First-principles data

We ran PBEsol on tetragonal TaOsHgZn (P4mm) (at 8 GPa) and found that its lattice constant a is 3.227 angstrom, its lattice constant c is 6.020 angstrom, its crystallographic density Dx is 16.88 g/cm³ and its average distance from each atom to its closest neighbor is 2.593 angstrom.

We ran r2SCAN on monoclinic CeHf3Si4 (Pm) (+1% uniaxial strain along [100]) and found that its lattice constant a is 5.419 angstrom, its lattice parameter b is 3.798 angstrom, its lattice constant c is 7.172 angstrom, its crystallographic density Dx is 8.865 g/cm³, its average distance from each atom to its closest neighbor is 2.616 angstrom and its shortest bond length from Ce to its first coordination sphere is 2.846 angstrom.

We ran PBE on orthorhombic BaSrRu2O6 (Amm2) and found that its lattice constant a is 7.531 angstrom, its lattice parameter b is 3.278 angstrom, its lattice constant c is 10.47 angstrom, its crystallographic density Dx is 6.719 g/cm³, its average distance from each atom to its closest neighbor is 2.130 angstrom and its shortest bond length from O to its first coordination sphere is 1.952 angstrom.

When trigonal Cd2SeTe (P3m1) (-1% biaxial strain in the (11-20) plane) is calculated with LDA, the lattice constant a is 4.377 angstrom, the lattice constant c is 7.134 angstrom, the crystallographic density Dx is 5.988 g/cm³, the average distance from each atom to its closest neighbor is 2.644 angstrom, the shortest bond length from Te to its first coordination sphere is 2.737 angstrom and the longest Te bond length in the first coordination shell is 2.773 angstrom.

Experimentally, Re (P63/mmc) has a = 2.762, c = 4.457 Å (hexagonal, 298 K) and a density of 21.04 g/cm³ (hexagonal close-packed). When hcp rhenium (P6_3/mmc) is calculated with r2SCAN, the lattice constant a is 2.757 angstrom, the lattice constant c is 4.469 angstrom, the crystallographic density Dx is 21.03 g/cm³ and the average distance from each atom to its closest neighbor is 2.743 angstrom.

When NbWS3Te (P3m1) (+1.5% biaxial strain in the (0001) plane) is calculated with PBE+D3(BJ), the lattice constant a is 3.276 angstrom, the lattice constant c is 12.60 angstrom, the crystallographic density Dx is 7.096 g/cm³, the average distance from each atom to its closest neighbor is 2.494 angstrom, the shortest bond length from Te to its first coordination sphere is 2.813 angstrom and the longest Te bond length in the first coordination shell is 2.813 angstrom.

We ran r2SCAN on trigonal VMo3N4 (P-3m1) (+1% biaxial strain in the (0001) plane) and found that its lattice constant a is 2.863 angstrom, its lattice constant c is 11.09 angstrom, its crystallographic density Dx is 8.325 g/cm³, its average distance from each atom to its closest neighbor is 2.142 angstrom, its shortest bond length from V to its first coordination sphere is 2.112 angstrom and its longest V bond length in the first coordination shell is 2.112 angstrom.

We ran PBE on trigonal HfZrSnO6 (P3m1) and found that its lattice constant a is 3.576 angstrom, its lattice constant c is 9.069 angstrom, its crystallographic density Dx is 8.010 g/cm³, its average distance from each atom to its closest neighbor is 2.201 angstrom, its shortest bond length from Zr to its first coordination sphere is 2.203 angstrom and its longest Zr bond length in the first coordination shell is 2.292 angstrom.

We ran PBE on trigonal MgZnO2 (P3m1) (-2% biaxial strain in the (0001) plane) and found that its lattice constant a is 3.234 angstrom, its lattice constant c is 5.308 angstrom, its crystallographic density Dx is 4.203 g/cm³, its average distance from each atom to its closest neighbor is 1.980 angstrom, its shortest bond length from Mg to its first coordination sphere is 1.966 angstrom and its longest Mg bond length in the first coordination shell is 1.992 angstrom.

We ran PBEsol on orthorhombic GaAl11 (Amm2) and found that its lattice constant a is 9.373 angstrom, its lattice parameter b is 2.849 angstrom, its lattice constant c is 14.66 angstrom, its crystallographic density Dx is 3.108 g/cm³, its average distance from each atom to its closest neighbor is 2.824 angstrom and its shortest bond length from Al to its first coordination sphere is 2.815 angstrom.

Experimentally, unstrained MoN (hexagonal) has a density of 9.18 g/cm³ (theoretical density). Experimentally, unstrained MoN (hexagonal, N superlattice, P63mc) has a = 5.725, c = 5.608 Å. We ran PBE on delta-MoN (P63mc) (+2% biaxial strain in the (0001) plane) and found that its lattice constant a is 5.858 angstrom, its lattice constant c is 5.590 angstrom, its crystallographic density Dx is 8.791 g/cm³, its average distance from each atom to its closest neighbor is 2.154 angstrom, its shortest bond length from Mo to its first coordination sphere is 2.142 angstrom and its longest Mo bond length in the first coordination shell is 2.240 angstrom.

When hexagonal MgZnSe2 (P6_3mc) is calculated with LDA, the lattice constant a is 4.042 angstrom, the lattice constant c is 13.29 angstrom, the crystallographic density Dx is 4.373 g/cm³, the average distance from each atom to its closest neighbor is 2.448 angstrom, the shortest bond length from Mg to its first coordination sphere is 2.503 angstrom and the longest Mg bond length in the first coordination shell is 2.554 angstrom.

In experiments on unstrained W0.50Ta0.50Se2 (alloy, CdCl2 type, R-3m), the density is 8.999 g/cm³ (powder, X-ray density). We ran rev-vdW-DF2 on TaWSe4 (P-6m2) (+0.5% biaxial strain in the (0001) plane) and found that its lattice constant a is 3.393 angstrom, its lattice constant c is 12.95 angstrom, its crystallographic density Dx is 8.760 g/cm³, its average distance from each atom to its closest neighbor is 2.579 angstrom, its shortest bond length from Ta to its first coordination sphere is 2.594 angstrom and its longest Ta bond length in the first coordination shell is 2.594 angstrom.

We ran PBEsol on rhombohedral ZrTa6C7 (R-3m) (+0.75% biaxial strain in the (0001) plane) and found that its lattice constant a is 3.183 angstrom, its lattice constant c is 53.93 angstrom, its crystallographic density Dx is 13.27 g/cm³, its average distance from each atom to its closest neighbor is 2.234 angstrom, its shortest bond length from C to its first coordination sphere is 2.223 angstrom and its longest C bond length in the first coordination shell is 2.308 angstrom.

We ran PBEsol on Sr2HfSnO6 (P4/mmm) (at 2.5 GPa) and found that its lattice constant a is 4.070 angstrom, its lattice constant c is 8.082 angstrom, its crystallographic density Dx is 7.052 g/cm³, its average distance from each atom to its closest neighbor is 2.191 angstrom, its shortest bond length from Sr to its first coordination sphere is 2.854 angstrom and its longest Sr bond length in the first coordination shell is 2.881 angstrom.

When tetragonal HfTi3O8 (P-4m2) is calculated with PBE, the lattice constant a is 3.859 angstrom, the lattice constant c is 9.927 angstrom, the crystallographic density Dx is 5.057 g/cm³, the average distance from each atom to its closest neighbor is 1.980 angstrom, the shortest bond length from Ti to its first coordination sphere is 1.967 angstrom and the longest Ti bond length in the first coordination shell is 2.012 angstrom.

As measured, unstrained CoFe (wairauite, Pm-3m) has a density of 8.2 g/cm³. We ran PBEsol on orthorhombic CoFe (Pmm2) (-1% biaxial strain in the (001) plane) and found that its lattice constant a is 2.755 angstrom, its lattice parameter b is 3.914 angstrom, its lattice constant c is 7.964 angstrom, its crystallographic density Dx is 8.879 g/cm³, its average distance from each atom to its closest neighbor is 2.393 angstrom and its shortest bond length from Co to its first coordination sphere is 2.393 angstrom.

We ran PBE+D3(BJ) on trigonal In4Te2SeS (P3m1) (-3% biaxial strain in the (0001) plane) and found that its lattice constant a is 4.019 angstrom, its lattice constant c is 17.32 angstrom, its crystallographic density Dx is 5.659 g/cm³, its average distance from each atom to its closest neighbor is 2.704 angstrom, its shortest bond length from S to its first coordination sphere is 2.575 angstrom and its longest S bond length in the first coordination shell is 2.575 angstrom.

Experiment gives BN (P63mc) a = 2.55, c = 4.215 Å (wurtzite (B4), X-ray powder diffraction) and a density of 3.49 g/cm³ (w-BN, wurtzite-like). When w-boron nitride (P6_3mc) is calculated with PBEsol, the lattice constant a is 2.542 angstrom, the lattice constant c is 4.204 angstrom, the crystallographic density Dx is 3.503 g/cm³ and the average distance from each atom to its closest neighbor is 1.560 angstrom.

We ran r2SCAN+D3(BJ) on monoclinic Bi5Sb3Se12 (Pm) and found that its lattice constant a is 11.53 angstrom, its lattice parameter b is 4.071 angstrom, its lattice constant c is 11.97 angstrom, its crystallographic density Dx is 6.970 g/cm³, its average distance from each atom to its closest neighbor is 2.726 angstrom and its conventional unit cell angle β is 90.16 °.

As measured, K2NaCrF6 (Fm-3m) has a = 8.266 Å (elpasolite, X-ray diffraction). When cubic K2NaCrF6 (Fm-3m) is calculated with PBE+U, the lattice constant a is 8.436 angstrom.

When monoclinic In7AlP2As6 (Pm) is calculated with PBE, the lattice constant a is 8.600 angstrom, the lattice parameter b is 4.289 angstrom, the lattice constant c is 12.13 angstrom, the crystallographic density Dx is 4.981 g/cm³, the average distance from each atom to its closest neighbor is 2.588 angstrom and the conventional unit cell angle β is 90.00 °.

We ran PBEsol on half-Heusler TiCoAs (F-43m) and found that its lattice constant a is 5.538 angstrom, its crystallographic density Dx is 7.107 g/cm³, its average distance from each atom to its closest neighbor is 2.398 angstrom, its shortest bond length from Ti to its first coordination sphere is 2.398 angstrom and its longest Ti bond length in the first coordination shell is 2.398 angstrom.

We ran PBEsol on orthorhombic MnFeNi2 (Cmmm) (-1.2% biaxial strain in the (100) plane) and found that its lattice constant a is 4.978 angstrom, its lattice parameter b is 6.999 angstrom, its lattice constant c is 2.442 angstrom, its crystallographic density Dx is 8.907 g/cm³, its average distance from each atom to its closest neighbor is 2.442 angstrom and its shortest bond length from Mn to its first coordination sphere is 2.442 angstrom.